Calculated properties

| formula | symmetry | system | functional | remark | top zone-centre optical mode [cm⁻¹] |
|---|---|---|---|---|---|
| SrIn2O4 | Pnma | +1.6% biaxial strain in the (001) plane, other dimensions held | DFT-PBEsol | without LO-TO splitting | 569 |